Q: What does r2SCAN+rVV10 give for the band of the O-H stretch of hydrogen-bonded OH bonded to Si (the higher in wavenumber of 2 such; 2 modes per cell) on SiO2 (amorphous, surface OH: 4.1 nm⁻²) (A_cell = 1.5 nm²) (remark: such values missed their lab check in r2SCAN+rVV10; one small patch, and a learned potential made the glass)?
A: The minimum harmonic wavenumber among the band's modes is 3605 cm⁻¹, the ν̃_harm of the band's highest-wavenumber component is 3619 cm⁻¹, the band position in the harmonic approximation with the electric vector perpendicular to the surface is 3606 cm⁻¹ and the ν̃_harm for in-plane polarised light is 3611 cm⁻¹.

Task: estimate the ωB97X-D3(BJ) result for the Nb(CH3)3Cl2 + Si2H6 → NbH(CH3)3Cl + SiH3SiH2Cl ligand-exchange transition state in the gas phase (singlet PES).
Answer: bond-breaking Nb···Cl distance 2.57 angstrom, Nb-Cl Mayer bond order (breaking bond) 0.61, bond-breaking Si···H distance 1.63 angstrom, Si-H Mayer bond order (breaking bond) 0.41, forming Nb–H bond length 1.82 angstrom and BO_Mayer(Nb–H) of the forming bond 0.47

Q: What does PBEsol ΔSCF on r2SCAN geometries give for the As_Ga defect in cubic GaP (charge 0, atom: P with 3 Ga at 2.36 Å and 1 As at 2.47 Å, 2.5 Å from the defect) (remark: such values missed their lab check, which had only other elements)?
A: The P 2p core-electron binding energy shift (ΔCEBE) relative to the pristine lattice is 0.00 eV.

Q: What does ωB97M-V//ωB97X-D3(BJ) give for the gas-phase dissociative ionization e⁻ + PH2Et → PH2⁺ + C2H5 + 2 e⁻ (remark: not checked against measurements)?
A: The thermochemical threshold Eth(0 K) is 12.65 eV.

Task: estimate the HSE06 result for O-vacancy defect near the interface of an amorphous HfO2 film on amorphous InGaZn4O7 (layer: amorphous InGaZn4O7, distance from interface 2: 2.0 Å, bonded atoms: 1 Ga + 1 In + 2 Zn, Fermi level: VBM of a-InGaZn4O7, reference: O2 molecules) (remark: one site in one model; the defect moves or rebonds away from this site; includes a wider rearrangement of the stack; a lower structure may be missing; not checked against measurements).
Answer: formation energy, charge state +2 -1.88 eV

Task: estimate the DD-PBE0 on HSE06 geometries result for the Ga_Al defect in α-Al2O3 in R-3c (charge -1, spin 1/2, about C3 symmetry, nucleus: O with 3 Al at 1.81 to 1.92 Å, 2.26 Å from the atom with the most spin, mean of 3 alike) (remark: this charge is never the stable one).
Answer: ¹⁷O isotropic hyperfine coupling constant -52.8 MHz, anisotropic part b of the ¹⁷O hyperfine interaction (A∥ = a_iso + 2b) -5.53 MHz, ¹⁷O quadrupolar coupling constant CQ 2.43 MHz and Voronoi spin population of the atom 0.039 electrons

Task: estimate the ωB97M-V/C-PCM//B3LYP-D4 result for the aqueous cleavage of the Si-N bond of Si(OPO(OH)2)(OH)2-NHSiH3 (a cluster model of nitride in phosphoric acid) by acid hydrolysis with H3O⁺ (3 further explicit waters, etchant at 1 mol/L, associative path) (remark: this method missed its lab check; the change with temperature is unreliable; ωB97M-V's Si-N barriers are far below those from measured etch rates).
Answer: log10(k_Eyring/s⁻¹) per bond at 80 °C with 1 mol/L etchant 7.2 and log10(k_Eyring/s⁻¹) per bond at 160 °C with 1 mol/L etchant 6.2

Task: estimate the RPBE ΔSCF on r2SCAN+rVV10 geometries result for an F atom (bonded to Si of the surface) of reacted SiF2 (split into FSi (on Ni and Si) and F (on Si)) on bare NiSi(010), in the setting Pnma, whose b is the shortest axis (coverage 0.89 per nm²) (remark: not checked against measurements; the thin slab distorts; the surface is metastable, as it has a lower form; other products may be lower).
Answer: F 1s binding energy shift relative to F bonded to Si in gas-phase SiF2 (work function of the adsorbate-free surface added) -3.51 eV

Q: What does LAK on r2SCAN geometries give for a Zn atom (neighbours O at 1.87, 1.88 and 1.92 Å; nearest metal Zn at 3.03 Å; 2.02 Å from the defect) at an O vacancy (charge +1; the missing O was bonded to 1 In, 1 Ga and 2 Zn; nearest metals Ga at 1.7 Å, Zn at 1.8 Å, Zn at 2.0 Å, In at 2.6 Å and Zn at 3.3 Å) in amorphous indium gallium zinc oxide with an atomic ratio of In:Ga:Zn = 5:1:6 (remark: not checked against measurements; a learned potential made the glass; the isotropic part lacks core polarization; this form is never the stable one in HSE06)?
A: The ⁶⁷Zn isotropic hyperfine parameter A_iso is 2.5 MHz, the principal ⁶⁷Zn HFCC (smallest in magnitude) is -0.9 MHz, the principal ⁶⁷Zn HFCC (middle in magnitude) is -2.2 MHz and the largest-magnitude principal value of the ⁶⁷Zn hyperfine tensor is 10.6 MHz.

Q: What does HSE06 give for O interstitial in amorphous In-Ga-O (In:Ga = 1:5) (site geometry at q = 0: peroxide, O(1)–Ga 1.97, 2.01 Å, O(2)–Ga 1.95 Å, O(2)–In 2.23 Å) (remark: a learned potential made the glass; not checked against measurements, and a related check on crystals missed; one site in one model)?
A: The (0/2−) charge transition level above the VBM is 2.13 eV.

Q: What does optB88-vdW//rev-vdW-DF2 give for Ir(211): cyclo[C(CHCH)CHCHCHCH]* → cyclo[C(CHCH)CCHCHCH]* + H* (remark: not checked against measurements)?
A: The ΔE of reaction with adsorbates at infinite separation is -0.11 eV.

Q: What does PBEsol ΔSCF on r2SCAN+rVV10 geometries give for a surface N atom (bonded to 2 H and Si, and to Hf of the adsorbate; 0.1 Å above the adsorbate-free surface's top heavy atom) beside the adsorbed product of the step N-Hf(NMe2)3* + NH3 → N-Hf(NH2)(NMe2)2* + HNMe2 (earlier: Hf(NMe2)4 binds at N-H and loses NMe2 as HNMe2) on NH2/NH-terminated β-Si3N4(0001) with 6.0 NH2 nm⁻² and 6.0 NH nm⁻² (areal coverage of 0.67 per square nanometer) (remark: its lab check passed, but had no case like this; the product may have lower forms)?
A: The BE(N 1s) relative to E_vac of the surface prior to adsorption (single-line experimental calibration) is 402.59 eV and the ΔEB(N 1s) relative to the substrate line is 2.04 eV.

Q: What does scalar-relativistic PBE0 give for a neutral Pd atom interacting with a neutral Sb atom in vacuum (lowest state found, impact parameter b = 0, vs. Ecm) (remark: not checked against measurements)?
A: The minimum interatomic separation R_min in a collision at 1000 eV is 0.715 angstrom and the minimum interatomic separation R_min in a collision at 3000 eV is 0.517 angstrom.

Task: estimate the r2SCAN+rVV10 result for the reaction Al-O + H2O → Al-OH + H-O of one molecule with one Al-O bond in amorphous HfAl2O5 (at one 1.75 Å bond picked as typical, with the attacked Al bonded to 4 O, and the leaving O to 1 Al and 2 Hf at angles of 96° and 126° to the bond) (remark: barely checked against measurements; a learned potential made the glass; other bonds change too; probably about 0.2 eV too low, to judge by coupled cluster on molecules; the search is unsure in glasses with a metal; the attacked bond doesn't fully break).
Answer: Ea (from the molecule's lowest state next to the bond) 0.84 eV

Q: What does vdW-DF2 give for MeSH adsorbed on bare NiAl(110) (molecular adsorption, coverage 1.08 nm⁻²)?
A: The shortest bond from adsorbate S to surface Ni is 2.50 angstrom.

Q: What does RPBE//rev-vdW-DF2 give for the *Ta(CH3)(NH)Cl2 + *H → *Ta(NH)Cl2 + *CH4 step over N-terminated ε-phase TaN(10-11) (remark: the barrier may be far too high, as the path may not begin at the reactant's lowest pose)?
A: The activation barrier with respect to the separately adsorbed reactants is 1.50 eV.